First-principles data

formula	space group	case	functional	remark	result
InGa₃TeSe₃	P1, #1	neutral antisite selenium on the tellurium sublattice (site 1 of 2), 32-atom cell	TPSSh	-	calculated maximum bandgap in the neighbourhood of the Fermi energy 1.227 eV; calculated ε(lowest unoccupied) − ε(highest occupied) 1.227 eV
V₂Ru₃Ir₃	P6̄m2, #187	neutral antisite iridium on the vanadium sublattice (site 2 of 2), 24-atom cell, from the pure elements	PET-OMAD-S (machine-learned potential)	-	formation enthalpy 1.06 eV
Y2PtSi	-	(001) film, about 7 Å thick (on the ordered crystal's own axes), with La for the outermost Y	DFT (PBEsol)	-	electronic DOS in a window of about ±0.2 eV centered on the Fermi energy 0.369 states/eV per atom
oP10-iron tetraboride(001) surface	-	9.0 Å film	r2SCAN meta-GGA	-	electronic DOS in a window of about ±0.2 eV centered on the Fermi energy 0.168 states/eV per atom; degree of spin polarisation around EF -4.60 %; largest local magnetic moment (spin contribution) 1.220 μ_B
PtOF₂	-	chlorine substitutional on fluorine (2-fold site) in a sheet, 1 in 16	DFT-LDA	doubtful	CBM depth below vacuum 7.82 eV
Ti₂NbPd₈(001) surface	C2/m, #12	12.0 Å film	HSE06 hybrid DFT	-	calculated bandgap energy 0.00 eV
ScNbN₂(112̄0) surface	P6₃/mmc, #194	7.6 Å film	mBEEF	-	work function 3.31 eV
Y₂CSe	P6₃/mmc, #194	neutral yttrium vacancy, 32-atom cell	DFT (PBEsol)	-	electronic DOS in a window of about ±0.4 eV centered on the Fermi energy 0.514 states/eV per atom
SrLaAuGe	F4̄3m, #216	antimony substitutional on germanium, 1 in 8	SG4	-	electronic DOS in a window of about ±0.4 eV centered on the Fermi energy 0.504 states/eV per atom
ScAgGa	P31m, #157	neutral antisite scandium on the gallium sublattice, 27-atom cell, from the pure elements	r2SCAN meta-GGA	-	formation enthalpy 0.39 eV
IrRhIn2	Fm-3m	(110) surface, 6.8 Å film	HSE06 hybrid DFT	-	calculated bandgap energy 0.00 eV
ordered Zr₂.₅Ti₂.₅Ge₃	Amm2, #38	-	HISS	-	electronic DOS in a window of about ±0.4 eV centered on the Fermi energy 0.371 states/eV per atom
ScAgGe(112̄0) surface	P6̄m2, #187	10.8 Å film	r2SCAN meta-GGA	-	⟨dNN⟩ 2.680 Å; slab thickness d between the centres of the outermost atoms 9.049 Å; minimum interatomic distance 2.540 Å
Nb4InC2Se	P-6m2	-	DFT (PBEsol)	-	electronic DOS in a window of about ±0.2 eV centered on the Fermi energy 0.384 states/eV per atom; GH 104.8 GPa; polycrystalline Young's modulus (Hill) 263.8 GPa; stiffness matrix element C11 308.6 GPa; stiffness matrix element C12 82.76 GPa; stiffness matrix element C13 142.1 GPa
TiCuAgF8	P3m1	-	r2SCAN meta-GGA	-	electronic DOS in a window of about ±0.4 eV centered on the Fermi energy 0.149 states/eV per atom; degree of spin polarisation around EF -60.47 %; largest local magnetic moment (spin contribution) 0.826 μ_B
MnAgIn₂Se₄	I4̄2m, #121	-	HSE12s	-	largest local magnetic moment (spin contribution) 4.577 μ_B
YUBi₂	P4/mmm, #123	-	PBEsol+SOC	doubtful	ΔE_mix vs. Fm3̄m UBi and Fm3̄m YBi -1.718 meV per atom
B2 NiMn	Pm3̄m, #221	rhodium substitutional on nickel, 1 in 16	r²SCAN+rVV10	doubtful: it includes the strain energy of another functional's geometry	substitutional energy -0.42 eV
Ti3VC2N2	P4/mmm	neutral Ti vacancy (next to 4 C and 2 N), 32-atom cell, from the pure elements	HSE06 hybrid DFT	doubtful: it includes the strain energy of another functional's geometry	formation enthalpy 6.13 eV
Hg₅Zn₂Te₇	F222, #22	aluminum substitutional on mercury (site 1 of 3), 1 in 10	DFT (PBEsol)	doubtful: it relaxed to a cell whose proportions differ from the given one's by over 8%	substitutional energy -0.01 eV
WSTe	-	neutral antisite tungsten on the tellurium sublattice in a sheet, 48-atom cell	r2SCAN meta-GGA	-	net magnetic moment of the simulation cell (spin only) 2 μ_B; largest local magnetic moment (spin contribution) 1.147 μ_B
Hf₅ZrO₆	P6̄, #174	-	r2SCAN meta-GGA	-	formation energy per atom -2.81 eV/atom
In₄Sb₃Se	I4̄2m, #121	tungsten substitutional on antimony (site 2 of 2), 1 in 12	r²SCAN+rVV10+SOC	-	electronic DOS in a window of about ±0.4 eV centered on the Fermi energy 0.279 states/eV per atom
cobalt phosphosulfide(010) surface	P2₁/c, #14	13.4 Å film	HISS	-	VBM depth below vacuum 5.53 eV
Y2PtSi3	P6/mmm	Co substituting for Pt, 1 in 4	DFT (PBEsol)	-	substitutional energy 1.23 eV
BaZrWN4	P21/m	(110) surface, 8.0 Å film	optB86b-vdW	doubtful: the cells may differ in a second way, such as a distortion that only some of them made, so their differences needn't come from the stated change	VBM depth below vacuum 3.89 eV
B2 LiTl(110) surface	-	16.9 Å film	HISS	-	electronic DOS in a window of about ±0.2 eV centered on the Fermi energy 0.288 states/eV per atom
CoFeNiO₄	Imma, #74	zinc substitutional on nickel, 1 in 4	HSE06 hybrid DFT	-	largest local magnetic moment (spin contribution) 3.951 μ_B
Bi₄As₂S₃	P3̄m1, #164	selenium substitutional on sulfur (3-fold site), 1 in 12	rVV10	-	substitutional energy 0.12 eV
ordered MgSe₀.₅Te₀.₅	R3̄m, #166	-	MACE-MPA-0 (machine-learned potential)	-	GH 30.92 GPa; polycrystalline Young's modulus (Hill) 77.52 GPa; stiffness matrix element C11 91.92 GPa; stiffness matrix element C12 31.44 GPa; stiffness matrix element C13 31.56 GPa; stiffness matrix element C33 99.15 GPa
ordered Sn₀.₂₅Ge₀.₇₅(112̄0) surface	R3m, #160	4.2 Å film, hydrogen-capped	DFT (PBEsol)	-	calculated Eg^dir 1.945 eV
MgIn₅Se₈	I4̄m2, #119	neutral nitrogen interstitial defect, 28-atom cell	r2SCAN meta-GGA	-	maximum host-atom displacement 1.606 Å